{"compound": "Cu diffusion along the Σ7 (321)[-111] symmetric tilt grain boundary in fcc Rh", "method": "RPBE", "remark": "the same calculation in r2SCAN missed its lab check", "vacancy-mediated migration barrier of substitutional Cu on Rh sites along [-111], as an Cu–vacancy pair [eV]": 0.82, "vacancy-mediated migration barrier of substitutional Cu on Rh sites along [1-45], as an Cu–vacancy pair [eV]": 0.82, "diffusion barrier of the Cu interstitial or interstitialcy along [-111] [eV]": 1.49}